{"formula": "gaseous SiHF3", "case": "name: trifluorosilane", "xc": "PBE0-D3(BJ)//ωB97X-D3(BJ)", "vertical ionization energy [eV]": 14.09, "AIE [eV]": 12.69}
{"formula": "wurtzite AlN", "sg": "P63mc", "case": "C on N's site, charge -1, no free-carrier scattering, 1e20 defects/cm³, averaged over directions", "xc": "PBEsol (partly with r²SCAN force constants) + T-matrix and Boltzmann transport", "remark": "the same calculation in r2SCAN missed its lab check on dopants that give free carriers; the defect's scattering is probably a little low; the change in the bonds probably reaches beyond the atoms calculated", "lattice contribution to thermal conductivity at 300 K including boundary scattering with L_b = 20 nm [W m⁻¹ K⁻¹]": 33.7, "lattice contribution to thermal conductivity at 300 K including boundary scattering with L_b = 100 nm [W m⁻¹ K⁻¹]": 87.4, "lattice contribution to thermal conductivity at 300 K including boundary scattering with L_b = 1000 nm [W m⁻¹ K⁻¹]": 180}